amorphous Al2O3 on amorphous InGaZn4O7, mean line of the regular Zn atoms inside the amorphous InGaZn4O7 in a stack by PBEsol on HSE06 geometries (remark: one small model of the interface) -> σ(ΔE_B) over atoms for Zn 2p (initial state) 0.23 eV